Compound	Space group	System	Method	Mean atomic volume [A^3/atom]
Pt2NCl	P-4m2	(001) in-plane biaxial strain of -0.8%	GGA-PBE	15.6
Sn3SSe5	P3m1	(0001) in-plane biaxial strain of -1%	SevenNet-0+D3(BJ) (machine-learned potential)	24.1
ordered Al0.75Ga0.25N	Pm-3m	-	GGA-PBEsol	8.6
Co2Cu3	R-3m	(0001) in-plane biaxial strain of +1%	PET-OMat-S (machine-learned potential)	11.6
LaLuSc2O6	P4/mmm	-	MACE-MPA-0 (machine-learned potential)	13.1
Mo2Fe2N	P4/mmm	-	MACE-MPA-0 (machine-learned potential)	12.0
GaAl2N3	Cm	(001) in-plane biaxial strain of +1%	GGA-PBE	11.2
HfNb3N4	Cm	-	PET-OMat-S (machine-learned potential)	11.1